{"compound": "Pd2Cu3Zn", "space_group": "C2/m", "method": "DFT (r2SCAN)", "plasma frequency [eV]": 5.88, "rms Fermi velocity [×10⁵ m/s]": 7.75, "resistivity times mean free path [×10⁻¹⁶ Ω m²]": 11.7, "lowest plasma frequency [eV]": 5.21, "highest plasma frequency [eV]": 6.42, "resistivity times mean free path along best axis [×10⁻¹⁶ Ω m²]": 9.63}
{"compound": "ScAgInSn", "space_group": "#47", "method": "DFT (r2SCAN)", "plasma frequency [eV]": 5.38, "rms Fermi velocity [×10⁵ m/s]": 8.55, "resistivity times mean free path [×10⁻¹⁶ Ω m²]": 15.1, "lowest plasma frequency [eV]": 4.95, "highest plasma frequency [eV]": 5.71, "resistivity times mean free path along best axis [×10⁻¹⁶ Ω m²]": 12.6}